First-principles data

| Crystal | Symmetry | System | Functional | Remark | Result | measured |
|---|---|---|---|---|---|---|
| body-centered tetragonal In (001) surface | - | thickness t = 6.7 Å | r2SCAN | - | surface energy per unit area 0.38 J m-2 | In (I4/mmm): mean surface energy = 0.6 J/m² |
| monoclinic Ge3SiO8 | #10 | substitutional indium on the silicon site, on 1 of 4 sublattice sites | r2SCAN | doubtful | total magnetization of the cell 0.364 μB; maximum local spin moment 0.038 μB | - |
| rhombohedral MgHgSeTe (11-20) surface | #160 | thickness t = 4.4 Å | r2SCAN | - | calculated band gap Eg 2.19 eV | - |
| hexagonal GaS | - | sheet, 1-layer | PBE | - | calculated minimum direct energy gap 2.744 eV | bulk GaS (hexagonal, P63/mmc): smallest direct gap = 3.05 eV |
| hexagonal Ag2O | - | substitutional cadmium on the silver site, on 1 of 18 sublattice sites | LDA | doubtful: it includes the strain energy of another functional's geometry | energy of substitution -1.48 eV | - |
| monoclinic TiZnTe4 (100) surface | #10 | thickness t = 17.7 Å | PET-OMAD-S (machine-learned potential) | - | surface energy per unit area 0.03 J m-2 | - |
| monoclinic W3MoSe7Te | #8 | neutral molybdenum antisite on the selenium site (site 3 of 7), periodic cell with 24 atoms | rVV10 | - | average nearest-neighbor outward relaxation at the defect site -0.098 angstrom; maximum displacement of a host atom from its unrelaxed position 0.112 angstrom | - |
| AuCu3OS | R3m | (11-20) surface, 13.1 Å film | HSE06 | - | calculated minimum direct energy gap 2.181 eV | - |
| monoclinic Ni3Pt5GeSi3 | #6 | - | revTPSS | doubtful: it includes the strain energy of another functional's geometry | enthalpy of mixing ΔH_mix from the Pm end members Ni8GeSi3 and Pt8GeSi3 60.09 meV/atom | - |
| Ruddlesden-Popper Ba2ZrO4 | #139 | - | PBEsol | - | calculated band gap Eg 2.99 eV | - |
| YSeH | P-6m2 | (11-20) surface, 5.7 Å film | HSE06@PBE | - | ionization energy 4.81 eV | - |
| Ta2O5 | - | (010) film, t ≈ 13 Å, outermost O atoms replaced with Se | LDA | - | work function Φ 4.63 eV | - |